Calculated properties

We ran a dielectric-dependent hybrid with spin–orbit coupling on β-Al0.75In0.5Ga0.75O3/β-Ga2O3 on β-Ga2O3(010) and found that its conduction band offset of β-Ga2O3 with respect to β-Al0.75In0.5Ga0.75O3 is 0.0275 eV, its calculated energy gap of β-Al0.75In0.5Ga0.75O3 is 4.96 eV and its calculated energy gap of β-Ga2O3 is 5.04 eV.

When rhombohedral KHf2(PO4)3 (R-3c) is calculated with DFT (r2SCAN), the net spin moment is 0.00 μB per atom.